DFT results

Ga₂AlNAs₂ (space group #6), neutral missing Al atom (next to 4 As), 24-atom cell, μi = μi(pure element) | PET-OMat-S (machine-learned potential) | E_form: 2.50 eV
WRe (space group Cmmm), Mn substituting for W, 12.5% Mn | DFT-LDA | electronic DOS in a window of about ±0.4 eV centered on the Fermi energy: 0.862 states/eV per atom | spin polarization near EF: 5.54 % | net spin magnetisation per cell: 2.433 μ_B | max. atomic spin moment ms: 2.323 μ_B
cubic tungsten carbide | GGA-PBEsol | electronic DOS in a window of about ±0.4 eV centered on the Fermi energy: 0.489 states/eV per atom
D019 yttrium trialuminide (space group #194), Zn replacing Al, 1/18 substitution | MACE-MPA-0 (machine-learned potential) | substitutional energy: 0.22 eV
In₂PAs (space group #156), (112̄0) facet, t_film = 4.2 Å | revPBE | ionization potential (IP): 5.23 eV
SnGe₂S₃ (space group #156), (112̄0) facet, t_film = 7.7 Å | GGA-PBE | CBM depth below vacuum: 3.80 eV
ZrGeTe₄ (space group #36), (110) facet, t_film = 11.5 Å | GGA-PBE | ionization potential (IP): 4.72 eV
CaMoS2Cl (space group I-4m2) | DFT-LDA | ΔEf: -1.22 eV per atom